Calculated properties

| formula | system | functional | remark | harmonic frequency ω [cm⁻¹] |
|---|---|---|---|---|
| hydroxylated (0001) surface of α-Al2O3 at a bridging OH coverage of 15.3 nm⁻² | band of the twist of CH2 bonded to two C (mixed with the rock of CH3 bonded to C; one mode per cell) at the reacting site after the step O-H* + Ru(EtCp)2 → O-Ru(EtCp)* + EtCpH, 1.4 nm² cell | GGA-PBEsol | such values missed their lab check in r2SCAN+rVV10; the product may have lower forms | 1223 |